Crystal  Case  Method  Remark  Shortest Cu-Si distance from the solute [Å]  Shortest Cu-Ru distance from the solute [Å]  Bader charge of the Cu solute [e]  Voronoi volume of the Cu solute [Å³]
Cu substituting for Co at the coincidence interface of Si-terminated CoSi2(111) with Ru(0001)  most stable site, one solute atom per 0.86 nm², matched at 7:13 surface cells, rotated by 5.2°, Ru strained by 2% and 2%  r2SCAN meta-GGA  an idealized interface, with no sites tried inside the Ru  2.53  2.76  -0.15  14.2